Computed values

* ZrSSe (P3m1, no. 156), 2D form, 2 ML: DFT (LDA) cleavage energy E_cl 0.23 J/m²
* rutile SnO2, neutral O vacancy (V(O)), 24-atom cell, Sn-rich growth conditions: PET-OMat-S (machine-learned potential) formation energy 1.49 eV